When the (001) surface of Pd6Al5 [Immm] (19.3 Å film) is calculated with LDA, the theoretical E_gap is 0.00 eV.